Calculated properties

## Rb3KNa2Bi2 (P3m1), neutral Li interstitial, 32-atom cell
HSE06 hybrid DFT results
computed HOMO-LUMO gap: 0.000 eV